According to PBE0-D3(BJ)/SMD//B3LYP-D4, the aqueous cleavage of the Si-N bond of Si(OPO(OH)2)(OH)2-NHSiH3 (a cluster model of nitride in phosphoric acid) by HF with H3O⁺ (3 further explicit waters, etchant at 1 mol/L, its parts already together, associative path) (remark: this method missed its lab check) has a Gibbs energy of the reactant complex relative to the separated reactants (25 °C) of -10.7 kJ/mol.

At the LC-ωPBE-D3(BJ)/SMD//B3LYP-D4 level, the wet-etch step in which HF cleaves the Si-O bond of Si(CF$_3$)(OH)$_2$-OSiH$_3$, a cluster representing a low-κ film or a silane monolayer, in aqueous solution (3 further explicit waters, etchant at 1 mol/L, associative path) (remark: this method missed its lab check) shows a Gibbs energy of the reactant complex relative to the separated reactants (25 °C) of 14.9 kJ/mol, a Gibbs energy of the first transition state relative to the separated reactants (Si-F forms and 2 H transfers, 25 °C) of 31.8 kJ/mol, a Gibbs energy of the first intermediate relative to the separated reactants (adduct, 25 °C) of 15.0 kJ/mol, a Gibbs energy of the second intermediate relative to the separated reactants (adduct, 25 °C) of 30.8 kJ/mol and a Gibbs energy of the product complex relative to the separated reactants (25 °C) of 23.3 kJ/mol.

According to ωB97M-V/SMD//B3LYP-D4, the oxidation of GeH$_3$-H at its Ge-H bond by HF-containing aqueous H$_2$O$_2$ (3 further explicit waters, etchant at 1 mol/L, its parts already together, one-step oxidation) (remark: this method missed its lab check) has a Gibbs energy of the reactant complex relative to the separated reactants (25 °C) of 24.0 kJ/mol and a Gibbs energy of the product complex relative to the separated reactants (25 °C) of -345.1 kJ/mol.

According to r²SCAN-D4/SMD//B3LYP-D4, the aqueous cleavage of the Ti-O bond of Ti(OH)3-OTi(OH)3 (a cluster model of TiO2) by HF (6 further explicit waters, etchant at 1 mol/L, a path on which the metal first binds the new group) (remark: this method missed its lab check; includes the metal's uptake of water; the metal may hold too few waters; forms with a further bridge, which can be much lower, were left out) has a Gibbs energy of the reactant complex relative to the separated reactants (25 °C) of -24.5 kJ/mol, a Gibbs energy of the first transition state relative to the separated reactants (Ti-F forms, 25 °C) of 1.7 kJ/mol, a Gibbs energy of the intermediate relative to the separated reactants (with the bond whole and a new group other than water on the metal, 25 °C) of -51.9 kJ/mol, a Gibbs energy of the second transition state relative to the separated reactants (Ti-O breaks, 25 °C) of -5.8 kJ/mol and a Gibbs energy of the product complex relative to the separated reactants (25 °C) of -14.1 kJ/mol.

According to ωB97M-V/C-PCM//B3LYP-D4, the aqueous cleavage of the Si-Si bond of Si(OH)2-Si on an edge of a ten-atom cage cut from silicon and capped with H, as on a (100) face (a cluster model of silicon) by NH2O⁻ (3 further explicit waters, etchant at 1 mol/L, associative path) (remark: this method missed its lab check) has a Gibbs energy of the reactant complex relative to the separated reactants (25 °C) of -38.2 kJ/mol, a Gibbs energy of the first transition state relative to the separated reactants (Si-O forms, 25 °C) of 4.6 kJ/mol, a Gibbs energy of the first intermediate relative to the separated reactants (adduct, 25 °C) of -20.8 kJ/mol, a Gibbs energy of the second intermediate relative to the separated reactants (with the bond broken and a new group on the center, 25 °C) of -49.6 kJ/mol, a Gibbs energy of the third transition state relative to the separated reactants (H transfer, 25 °C) of -25.2 kJ/mol and a Gibbs energy of the product complex relative to the separated reactants (25 °C) of -103.4 kJ/mol.

At the PBE0-D3(BJ)/SMD//B3LYP-D4 level, Si-O bond breaking by HF$_2$⁻ in the water-solvated Si(CH$_3$)(OH)$_2$-OSiH$_3$ cluster model of a low-permittivity organosilicate (2 further explicit waters, etchant at 1 mol/L, associative path) (remark: this method missed its lab check) shows a Gibbs energy of the reactant complex relative to the separated reactants (25 °C) of 8.6 kJ/mol, a Gibbs energy of the first transition state relative to the separated reactants (Si-F forms, 25 °C) of 59.9 kJ/mol, a Gibbs energy of the intermediate relative to the separated reactants (adduct, 25 °C) of 48.3 kJ/mol, a Gibbs energy of the second transition state relative to the separated reactants (Si-O breaks and H transfer, 25 °C) of 58.2 kJ/mol and a Gibbs energy of the product complex relative to the separated reactants (25 °C) of 6.4 kJ/mol.

According to PBE0-D3(BJ)/SMD//B3LYP-D4, the aqueous oxidation of the Si-Si bond of SiH2-SiH2 in the ring SiH2(SiH2)4 (a cluster model of amorphous silicon) by peracetic acid (3 further explicit waters, etchant at 1 mol/L, multistep oxidation) (remark: this method missed its lab check) has a Gibbs energy of the reactant complex relative to the separated reactants (25 °C) of 24.9 kJ/mol, a Gibbs energy of the intermediate relative to the separated reactants (adduct, 25 °C) of 90.0 kJ/mol, a Gibbs energy of the second transition state relative to the separated reactants (Si-O forms, Si-Si breaks, O-O breaks and H transfer, 25 °C) of 99.2 kJ/mol and a Gibbs energy of the product complex relative to the separated reactants (25 °C) of -446.7 kJ/mol.

According to PBE0-D3(BJ)/SMD//B3LYP-D4, the aqueous cleavage of the W-O bond of WO2(OH)-OWO2OH (a cluster model of WO3) by acid hydrolysis with H3O⁺ (6 further explicit waters, etchant at 1 mol/L, hydrolysis) (remark: this method missed its lab check; includes the metal's uptake of water; the metal may hold too few waters; forms with a further bridge, which can be much lower, were left out) has a Gibbs energy of the reactant complex relative to the separated reactants (25 °C) of -32.1 kJ/mol, a Gibbs energy of the transition state relative to the separated reactants (W-O breaks, 25 °C) of 18.5 kJ/mol and a Gibbs energy of the product complex relative to the separated reactants (25 °C) of 0.4 kJ/mol.

At the ωB97M-V/C-PCM//B3LYP-D4 level, the aqueous cleavage of the Hf-O bond of Hf(OH)3-OHf(OH)3 (a cluster model of HfO2) by H2O2 (keeping its O-O bond) (3 further explicit waters, etchant at 1 mol/L, a path on which the metal first binds the new group) (remark: this method missed its lab check; includes the metal's uptake of water; the metal may hold too few waters; forms with a further bridge, which can be much lower, were left out) shows a Gibbs energy of the reactant complex relative to the separated reactants (25 °C) of -122.3 kJ/mol, a Gibbs energy of the first transition state relative to the separated reactants (Hf-O forms, 25 °C) of -113.7 kJ/mol, a Gibbs energy of the first intermediate relative to the separated reactants (with the bond whole and a new group other than water on the metal, 25 °C) of -150.4 kJ/mol, a Gibbs energy of the second intermediate relative to the separated reactants (with the bond whole and a new group other than water on the metal, 25 °C) of -166.9 kJ/mol, a Gibbs energy of the third intermediate relative to the separated reactants (with the bond whole and a new group other than water on the metal, 25 °C) of -157.7 kJ/mol and a Gibbs energy of the fourth transition state relative to the separated reactants (Hf-O breaks, 25 °C) of -95.3 kJ/mol.

At the ωB97M-V/C-PCM//B3LYP-D4 level, the aqueous cleavage of the Ge-S bond of Ge(OH)3-SGeH3 (a cluster model of sulfur-passivated germanium) by HF (3 further explicit waters, etchant at 1 mol/L, associative path) (remark: this method missed its lab check) shows a Gibbs energy of the reactant complex relative to the separated reactants (25 °C) of 23.9 kJ/mol, a Gibbs energy of the first transition state relative to the separated reactants (Ge-F forms and H transfer, 25 °C) of 43.6 kJ/mol, a Gibbs energy of the first intermediate relative to the separated reactants (adduct, 25 °C) of 23.3 kJ/mol, a Gibbs energy of the second transition state relative to the separated reactants (H transfer, 25 °C) of 63.6 kJ/mol and a Gibbs energy of the second intermediate relative to the separated reactants (adduct, 25 °C) of 51.2 kJ/mol.

According to ωB97M-V/SMD//B3LYP-D4, the aqueous cleavage of the Ti-O bond of Ti(OH)F2-OTi(OH)3 (a cluster model of TiO2) by H2O2 (keeping its O-O bond) (3 further explicit waters, etchant at 1 mol/L, a path on which the metal first binds the new group) (remark: this method missed its lab check; includes the metal's uptake of water; the metal may hold too few waters; forms with a further bridge, which can be much lower, were left out) has a Gibbs energy of the reactant complex relative to the separated reactants (25 °C) of -23.0 kJ/mol, a Gibbs energy of the first transition state relative to the separated reactants (Ti-O forms, 25 °C) of -3.2 kJ/mol, a Gibbs energy of the first intermediate relative to the separated reactants (with the bond whole and a new group other than water on the metal, 25 °C) of -18.5 kJ/mol, a Gibbs energy of the second transition state relative to the separated reactants (H transfer, 25 °C) of -18.3 kJ/mol, a Gibbs energy of the second intermediate relative to the separated reactants (with the bond whole and a new group other than water on the metal, 25 °C) of -39.7 kJ/mol and a Gibbs energy of the third transition state relative to the separated reactants (2 H transfers, 25 °C) of -28.7 kJ/mol.

At the r²SCAN-D4/SMD//B3LYP-D4 level, the aqueous cleavage of the Si-Si bond of Si(OH)2-Si on an edge of a ten-atom cage cut from silicon and capped with H, as on a (100) face (a cluster model of silicon) by acid hydrolysis with H3O⁺ (3 further explicit waters, etchant at 1 mol/L, direct path with no adduct) (remark: this method missed its lab check; probably too high, as the hydronium must stay beside the bond) shows a Gibbs energy of the reactant complex relative to the separated reactants (25 °C) of 27.3 kJ/mol, a Gibbs energy of the first transition state relative to the separated reactants (Si-O forms, Si-Si breaks and H transfer, 25 °C) of 115.9 kJ/mol, a Gibbs energy of the intermediate relative to the separated reactants (with the bond broken and a new group on the center, 25 °C) of 106.4 kJ/mol and a Gibbs energy of the product complex relative to the separated reactants (25 °C) of -43.3 kJ/mol.

According to r²SCAN-D4/SMD//B3LYP-D4, the aqueous cleavage of the Si-O bond of Si(OH)2-O in the ring Si(OH)2O(SiH2O)3 (a cluster model of SiO2) by F⁻ with NH4⁺ (3 further explicit waters, etchant at 1 mol/L, its parts already together, associative path) (remark: this method missed its lab check) has a Gibbs energy of the reactant complex relative to the separated reactants (25 °C) of 8.1 kJ/mol, a Gibbs energy of the first transition state relative to the separated reactants (Si-F forms, 25 °C) of 35.4 kJ/mol, a Gibbs energy of the intermediate relative to the separated reactants (adduct, 25 °C) of 20.4 kJ/mol, a Gibbs energy of the second transition state relative to the separated reactants (Si-O breaks, 25 °C) of 53.8 kJ/mol and a Gibbs energy of the product complex relative to the separated reactants (25 °C) of 18.4 kJ/mol.

At the PBE0-D3(BJ)/SMD//B3LYP-D4 level, Si-O bond rupture in the Si(CH$_2$OH)(OH)$_2$-OSiH$_3$ model cluster by acid hydrolysis with H$_3$O⁺(aq), representing a low-k film or a silane monolayer (3 further explicit waters, etchant at 1 mol/L, associative path) (remark: this method missed its lab check; probably too high, as the hydronium must stay beside the bond) shows a Gibbs energy of the reactant complex relative to the separated reactants (25 °C) of 15.5 kJ/mol, a Gibbs energy of the intermediate relative to the separated reactants (adduct, 25 °C) of 81.2 kJ/mol and a Gibbs energy of the product complex relative to the separated reactants (25 °C) of 40.5 kJ/mol.

At the ωB97M-V/SMD//B3LYP-D4 level, neutral Si–O bond hydrolysis in SiF$_3$–OSiH$_3$ (SiO$_2$ cluster model) in water (6 further explicit waters, in pure water, associative path) (remark: this method missed its lab check) shows a Gibbs energy of the reactant complex relative to the separated reactants (25 °C) of 22.7 kJ/mol, a Gibbs energy of the first intermediate relative to the separated reactants (adduct, 25 °C) of 3.1 kJ/mol, a Gibbs energy of the second transition state relative to the separated reactants (H transfer, 25 °C) of 3.5 kJ/mol, a Gibbs energy of the second intermediate relative to the separated reactants (adduct, 25 °C) of -0.7 kJ/mol and a Gibbs energy of the product complex relative to the separated reactants (25 °C) of 9.7 kJ/mol.

At the LC-ωPBE-D3(BJ)/SMD//B3LYP-D4 level, the attack of aqueous HF that severs the Zn–O bond of Zn(OH)(H$_2$O)$_2$–OZn(OH)(H$_2$O)$_2$ (a molecular model of indium, gallium, zinc or tin oxides such as IGZO or ITO) (3 further explicit waters, etchant at 1 mol/L, a path on which the metal first binds the new group) (remark: this method missed its lab check; includes the metal's uptake of water; the metal may hold too few waters; forms with a further bridge, which can be much lower, were left out) shows a Gibbs energy of the reactant complex relative to the separated reactants (25 °C) of -24.4 kJ/mol and a Gibbs energy of the first transition state relative to the separated reactants (Zn-F forms, 25 °C) of -15.8 kJ/mol.

According to PBE0-D3(BJ)/SMD//B3LYP-D4, the cleavage of the Si–Si bond in the Si cluster model Si(SiH$_3$)(OH)$_2$-SiH$_3$ by aqueous HF$_2$⁻ (6 further explicit waters, etchant at 1 mol/L, associative path) (remark: this method missed its lab check) has a Gibbs energy of the reactant complex relative to the separated reactants (25 °C) of 8.6 kJ/mol, a Gibbs energy of the first transition state relative to the separated reactants (Si-F forms, 25 °C) of 45.7 kJ/mol, a Gibbs energy of the first intermediate relative to the separated reactants (adduct, 25 °C) of 35.8 kJ/mol, a Gibbs energy of the second transition state relative to the separated reactants (Si-Si breaks, 25 °C) of 56.5 kJ/mol, a Gibbs energy of the second intermediate relative to the separated reactants (with the bond broken and a new group on the center, 25 °C) of 34.2 kJ/mol and a Gibbs energy of the third transition state relative to the separated reactants (H transfer, 25 °C) of 32.7 kJ/mol.

According to ωB97M-V/C-PCM//B3LYP-D4, the aqueous cleavage of the Si-N bond of SiF3-NHSiF3 (a cluster model of silicon nitride) by HF with H3O⁺ (3 further explicit waters, etchant at 1 mol/L, its parts already together, associative path) (remark: this method missed its lab check) has a Gibbs energy of the reactant complex relative to the separated reactants (25 °C) of 38.4 kJ/mol, a Gibbs energy of the first intermediate relative to the separated reactants (adduct, 25 °C) of 44.3 kJ/mol, a Gibbs energy of the second transition state relative to the separated reactants (H transfer, 25 °C) of 37.8 kJ/mol, a Gibbs energy of the second intermediate relative to the separated reactants (adduct, 25 °C) of 10.7 kJ/mol and a Gibbs energy of the third transition state relative to the separated reactants (Si-N breaks, 25 °C) of 2.9 kJ/mol.

At the ωB97M-V/C-PCM//B3LYP-D4 level, the aqueous cleavage of the B-O bond of BF2-OSi(OH)3 (a cluster model of borosilicate glass) by OH⁻ with N(CH3)4⁺ (3 further explicit waters, etchant at 1 mol/L, its parts already together, associative path) (remark: this method missed its lab check) shows a Gibbs energy of the reactant complex relative to the separated reactants (25 °C) of -40.5 kJ/mol, a Gibbs energy of the first intermediate relative to the separated reactants (adduct, 25 °C) of -131.3 kJ/mol, a Gibbs energy of the second transition state relative to the separated reactants (3 H transfers, 25 °C) of -7.2 kJ/mol, a Gibbs energy of the second intermediate relative to the separated reactants (adduct, 25 °C) of -26.0 kJ/mol, a Gibbs energy of the third transition state relative to the separated reactants (B-O breaks, 25 °C) of -30.1 kJ/mol and a Gibbs energy of the product complex relative to the separated reactants (25 °C) of -122.6 kJ/mol.

According to LC-ωPBE-D3(BJ)/SMD//B3LYP-D4, the water-phase oxidation of Si-H in the SiGe model cluster Si(GeH$_3$)$_3$-H by H$_2$O$_2$ with NH$_3$ (3 further explicit waters, etchant at 1 mol/L, its parts already together, multistep oxidation) (remark: this method missed its lab check) has a Gibbs energy of the reactant complex relative to the separated reactants (25 °C) of 24.3 kJ/mol, a Gibbs energy of the first transition state relative to the separated reactants (Si-O forms, 25 °C) of 71.6 kJ/mol, a Gibbs energy of the intermediate relative to the separated reactants (adduct, 25 °C) of 63.1 kJ/mol, a Gibbs energy of the second transition state relative to the separated reactants (H-O forms, Si-H breaks, O-O breaks and H transfer, 25 °C) of 145.4 kJ/mol and a Gibbs energy of the product complex relative to the separated reactants (25 °C) of -381.3 kJ/mol.